DFT results

formula  space group  theory  remark  mean electron mass [m_e]
Ag2UF8  I4/mmm  HSE06  doubtful  5.21
C14H8O2  P21/c  rVV10  doubtful  2.83
CsPbCoH6  Cm  PBEsol  doubtful  0.90
Cd7BeS6Se2  P3m1  PBEsol  -  0.12